{"formula": "Cs4Cd2Se3S", "sg": "Cm", "xc": "HSE", "theoretical band gap [eV]": 2.9}
{"formula": "LuZn", "sg": "Pm-3m", "case": "on the lattice of ScZn", "xc": "DFT-LDA", "bulk modulus [GPa]": 127}
{"formula": "Fe6Co4NiPt", "sg": "C2/m", "xc": "GGA-PBEsol", "bulk modulus [GPa]": 201}
{"formula": "Cu6InSn", "sg": "Fm-3m", "xc": "GAM", "volume [Å³/atom]": 15}
{"formula": "TaNb3Co4Ge4", "sg": "P-43m", "xc": "r²SCAN", "volume [Å³/atom]": 15}
{"formula": "Al4PAs2Sb", "sg": "I-42m", "xc": "PET-OMat-S (machine-learned potential)", "bulk modulus [GPa]": 65}
{"formula": "HfGeTe", "sg": "P4/nmm", "xc": "PET-OMAD-S (machine-learned potential)", "elastic constant C44 [GPa]": 68.68, "Poisson's ratio (Hill average)": 0.257, "longitudinal speed of sound in a polycrystal [km/s]": 4.157, "transverse speed of sound in a polycrystal [km/s]": 2.377, "elastic Debye temperature [K]": 286.0}
{"formula": "ScInOSe2", "sg": "P4/nmm", "xc": "r²SCAN+D3(BJ)-ATM", "formation energy [eV/atom]": -1.9}